PBEsol run on Dy2Pt5Si2 [P4/mmm] finished: net moment = 1.07 μB/atom
r²SCAN run on MnCoPd2Ni8 [P-1], +1.6% isotropic strain within the (001) plane (remark: doubtful: the run may have ended in a false, metastable or unconverged electronic or spin state) finished: net moment = 1.03 μB/atom
PBEsol run on Co6In2SnSb [P-6m2] finished: net moment = 0.51 μB/atom
MS-B86bl run on Ru5Rh3 [Im-3m] finished: net moment = 0.67 μB/atom
vdW-DF-cx run on Li2FeBr5 [Cm] finished: net moment = 0.00 μB/atom
HSE06 run on TaNb2Cr2N5 [Imm2] finished: net moment = 0.48 μB/atom
WC run on VS [P63mc], up-down-up-down spin configuration finished: net moment = 0.00 μB/atom
r2SCAN+rVV10 run on ZnMn2TiO6 [R3] finished: net moment = 0.20 μB/atom
optPBE-vdW run on ordered CrTa0.5Nb0.5C2 [Imma], Imma ordering, 46% unlike pairs finished: net moment = 0.40 μB/atom
rVV10 run on InSnCrCl6 [P3] finished: net moment = 0.33 μB/atom
r²SCAN run on Y2CoNi4Si3 [P-4m2], ε_[100] = -1%, uniaxial finished: net moment = 0.24 μB/atom
HSE06 run on Co2AlInO8 [P-1] finished: net moment = 0.33 μB/atom
r²SCAN run on Sr3NiO4 [Pm-3m], on the lattice of Sr3PbO4 finished: net moment = 0.25 μB/atom
HSE06 run on Fe6Cu3PdNi2 [P4/mmm] finished: net moment = 1.68 μB/atom
HISS run on Mn3Pt5 [P2/m], -1% isotropic strain within the (001) plane finished: net moment = 0.00 μB/atom
PBEsol run on Mn2Fe3Pt3 [R3m], external pressure of 9 GPa (remark: doubtful) finished: net moment = 0.00 μB/atom